DFT results

| compound | system | functional | result |
|---|---|---|---|
| one chlorine atom on defect-free free-standing hexagonal bilayer SiO$_2$ | saddle-point configuration for penetration | r²SCAN+rVV10 | energy cost of deforming the sheet 0.24 eV; total magnetic moment 1 μB |
| single W atom on free-standing 1L 1H-MoS$_2$ with one S vacancy in the upper face at ε = +4% (biaxial tension) | transition-state structure for through-plane migration across the sheet | r²SCAN+rVV10 | ΔE$_{def}$(sheet) 3.20 eV |